Calculated properties

Within HSE06-D3//r2SCAN+rVV10, ZrCl4 on GaN(0001) with a 3/4-monolayer H termination on surface Ga (25% of top Ga uncapped) (molecular adsorption, coverage 0.95 nm⁻²) (remark: not checked against measurements; the slab has an unscreened polarization field; a bond of the surface opens) is found to have an energy of adsorption, negative when adsorption is favorable of -2.47 eV.